Q: What does ωB97X-D3(BJ) give for the gas-phase silylation MoH2Cp2 + Si2Cl6 → MoH(SiCl3)Cp2 + SiHCl3?
A: The 298 K reaction entropy at 1 bar is -5.2 J/(mol K) and the ZPE contribution to the enthalpy of reaction is 4.2 kJ mol⁻¹.

Task: estimate the HSE06+D3(BJ) result for the oxygen interstitial (O_i) in the vicinity of the monolayer MoS2/a-Al2O3 interface (in a-Al2O3 2.1 Å from interface 1, nearest neighbours 1 Al + 1 O when q = +2, 2 Al + 1 H when q = -2) (remark: one site in one model; the defect moves or rebonds away from this site).
Answer: total spin moment in charge state -1 1 μ_B, shortest bond distance from the O atom, to a neighbouring H, charge state -1 0.983 angstrom, intrinsic atomic orbital charge, O atom, q = -1 -0.81 e and largest atomic Hirshfeld spin population, on O, charge state -1 0.65 μ_B

Q: What does ωB97M-V//r²SCAN+rVV10 give for SiHMe3 adsorbed on a free monolayer of WS2 (molecular adsorption, coverage 0.72 nm⁻²) (remark: not checked against measurements)?
A: The ΔE_ads (negative means binding) is -0.41 eV.

Q: What does harmonic transition-state theory on RPBE//rev-vdW-DF2 give for the reaction MoO2F2* → MoOF2* + O* on Mo(110) precovered with 10.7 NH per nm² (1.12 nm² cell) (remark: the barrier may be too high, as the path starts above the reactants' lowest state; the saddle has no imaginary mode on a rigid slab; the layer rearranges into a higher form than its reference, and a lower one may exist; the saddle is mainly another motion than the bond's breaking; may be too fast, as any rise to the separated fragments isn't counted)?
A: The log10 of the reactive sticking coefficient at 300 °C, neglecting site blocking by the layer is -5.1.

Task: estimate the HSE06 on r²SCAN geometries result for an O atom (bonded to 2 Ga and 1 Zn; 2.85 Å from the defect) at an O vacancy holding one H (charge -1; as H on metal; the missing O was bonded to 2 Ga and 1 Zn; nearest metals Ga at 1.9 Å, Zn at 2.1 Å, Ga at 2.6 Å, Zn at 3.0 Å and Zn at 3.1 Å) in gallium zinc oxide (amorphous, 1 Ga per 1 Zn) (remark: such values missed their lab check; a learned potential made the glass; metals trap two of the electrons).
Answer: nuclear quadrupole coupling constant C_Q of ¹⁷O 4.70 MHz

Task: estimate the optB88-vdW//rev-vdW-DF2 result for the reaction Cu(P(CH3)3)(acac)* → Cu(P(CH3)3)* + acac* on Al/Cu-terminated η2-CuAl(001) (axes b < c < a) (acac: acetylacetonate) (remark: this method puts whole depositions too far uphill).
Answer: reaction energy at infinite separation of the adsorbed species -0.61 eV

Task: estimate the RPBE on r²SCAN geometries result for osmium diffusing by the vacancy mechanism in cubic ZrC (zirconium carbide) (Fm-3m) (Zr sublattice, paired with V_Zr, rich limits at the elemental references or the onset of spontaneous vacancy formation, other compounds not considered) (remark: the same calculation in r2SCAN missed its lab check; a lower path may be missing; diffusion in real samples may be far faster).
Answer: Q with thermal equilibrium vacancies (Zr-rich limit) 9.47 eV and Q with thermal equilibrium vacancies (C-rich limit) 8.59 eV

Q: What does r²SCAN+rVV10 give for Si_S in triclinic ordered GeSe0.25S0.75 (P-1) (ordered-alloy cell, site 2i, Ge coordination number 3, mean interatomic distance to these Ge atoms 2.44 Å)?
A: The nearest-neighbour Si–S distance, charge state +4 is 2.40 angstrom, the Si displacement from the ideal lattice site, charge state +4 is 2.02 angstrom, the nearest-neighbour Si–S distance, charge state +2 is 2.26 angstrom, the Si displacement from the ideal lattice site, charge state +2 is 0.93 angstrom, the nearest-neighbour Si–Ge distance, charge state 0 is 2.43 angstrom and the Si displacement from the ideal lattice site, charge state 0 is 0.66 angstrom.

Q: What does r2SCAN give for an In atom (bonded to 5 O at 2.06 to 2.29 Å) in indium zinc oxide (amorphous, 5 In per 1 Zn) (pristine structure from quench run 5) (remark: such values missed their lab check, which had only other elements; a learned potential made the glass)?
A: The ¹¹⁵In NMR quadrupolar coupling parameter C_Q is 235 MHz and the asymmetry parameter η of the electric field gradient tensor is 0.38.

Task: estimate the r²SCAN+rVV10 result for the reaction Si-CH3 + HBr → Si-Br + CH4 of one molecule with one Si-CH3 bond in amorphous SiC:H with a hydrogen content of 42 at.% (simulation cell Si40C44H60) (at one 1.89 Å bond picked as typical, with the attacked Si bonded to 3 C and 1 Si, and the leaving C to 3 H and 1 Si at angles of 107°, 107° and 119° to the bond, with the molecule beside it, before it reacts) (remark: the glass is a bond-switching model).
Answer: Bader charge on the attacked Si atom 2.01 e, net Bader charge on the departing C -0.69 e, net atomic charge of the molecule's Br from Bader analysis -0.21 e and Bader charge of the transferred hydrogen 0.18 e

Task: estimate the DD-r²SCAN + one-dimensional multiphonon theory with HSE06 coupling result for the (H_i + F_O) complex in ordered Hf0.5Zr0.5O2 (Pc) (O site, CN = 1 Hf + 2 Zr, ⟨d⟩ = 2.11 Å, M = 1 μB (q = +1) and 0 μB (q = 0), metastable geometry for q = 0) (remark: one charge is never the lowest (negative U); from an extrapolated curve; other routes probably dominate; near or past the s-wave limit, so it only shows fast capture; such values missed their lab check badly, and real capture can be far faster).
Answer: direct non-radiative multiphonon capture cross-section for electrons at 300 K, defect initially in charge state +1 3.9e-14 cm²

Task: estimate the rev-vdW-DF2 result for the reaction Ru(C2H5)Cp(CO)2* → Ru(C2H5)(CO)2* + (Cp)* on Ru(0001) precovered with 5.0 C2H5 per nm² (1.59 nm² of surface per periodic cell) (remark: this method missed its lab check on clean surfaces' barriers; the layer rearranges into a higher form than its reference, and a lower one may exist; the search may have missed a lower arrangement of the layer; only an estimate, as no saddle converged).
Answer: activation energy (E_a) relative to the adsorbed reactant state 1.91 eV and saddle-point energy with respect to the gaseous reactant 0.77 eV